{"compound": "amorphous HfO2 with 6.7 OH/nm²", "system": "reaction C3H4F3S* → C3H3F3 + S* + H* at a full inhibitor layer of CF3C2H4SH (bound by CF3C2H4SH + OH* → C3H4SF3* + H2O; 3.3 per nm²), 1.19 nm² cell", "method": "ωB97M-V//r²SCAN+rVV10", "remark": "r2SCAN+rVV10 missed its lab check on layers' densities and losses; one patch of a glass that a learned potential made", "activation energy (E_act) [eV]": 2.19, "energy change of reaction, with the products still adsorbed [eV]": 1.35, "E_rxn, separated final state [eV]": 2.05, "by-product desorption energy [eV]": 0.70}